Simulation summary

MgSc2Ti in P4/mmm was studied in r2SCAN, where its energy of formation equals 0.0 eV per atom.